Calculated properties

crystal, symmetry, system, method, density of states within about 0.2 eV of the Fermi level [states/eV per atom]
MnN, I4/m, "(110) surface, 15.8 Å film", HSE06, 0.247